First-principles data

- Ga$_{5}$PtRh$_{4}$ in P4/mmm, #123: GGA-PBEsol elastic stiffness constant C$_{33}$ 225.1 GPa, elastic stiffness constant C$_{44}$ 57.04 GPa, VRH Poisson's ratio 0.391, speed of sound (longitudinal, polycrystalline) 4.839 km/s, S-wave velocity of the polycrystalline material 2.051 km/s, Debye temperature derived from elastic moduli 288.6 K
- HfGa$_{2}$CdO$_{6}$ in P-3m1, #164: GGA-PBEsol elastic stiffness constant C$_{33}$ 274.6 GPa, elastic stiffness constant C$_{44}$ 65.09 GPa, VRH Poisson's ratio 0.355, speed of sound (longitudinal, polycrystalline) 5.818 km/s, S-wave velocity of the polycrystalline material 2.760 km/s, Debye temperature derived from elastic moduli 407.0 K
- PdZnIn4 in P4/mmm: GGA-PBEsol elastic stiffness constant C$_{33}$ 85.64 GPa, elastic stiffness constant C$_{44}$ 32.38 GPa, VRH Poisson's ratio 0.321, speed of sound (longitudinal, polycrystalline) 3.545 km/s, S-wave velocity of the polycrystalline material 1.821 km/s, Debye temperature derived from elastic moduli 216.7 K
- Bi$_{2}$Ti in I4/mcm, #140: GGA-PBEsol elastic stiffness constant C$_{33}$ 133.1 GPa, elastic stiffness constant C$_{44}$ 29.16 GPa, VRH Poisson's ratio 0.293, speed of sound (longitudinal, polycrystalline) 3.499 km/s, S-wave velocity of the polycrystalline material 1.892 km/s, Debye temperature derived from elastic moduli 219.5 K